Computed values

## YCo2Zn in R3m
PET-OMat-S (machine-learned potential) results
modulus of rigidity (Hill average): 40.79 GPa
isotropic Young's modulus in the Voigt–Reuss–Hill (VRH) scheme: 106.1 GPa
C11: 172.3 GPa
C12: 72.65 GPa
C13: 53.58 GPa
C33: 114.8 GPa